amorphous InGaZnO$_{4}$ generated with a cooling rate of 270 K/ps, O atom (bonded to 3 In and 1 Zn; 2.92 Å from the defect) at interstitial H (charge +1; as a hydroxyl; nearest metals Zn at 2.4 Å, Zn at 2.5 Å, Zn at 2.6 Å, Ga at 2.6 Å and In at 2.6 Å) by r²SCAN (remark: not checked against measurements; a learned potential made the glass; without the cell's charged background, about 0.2 eV higher per unit of positive charge; with the core hole its sign may differ) → initial-state O 1s core-level binding energy shift relative to the O average in the defect-free film 0.29 eV, defect-induced initial-state shift in the O 1s binding energy of the same atom 0.17 eV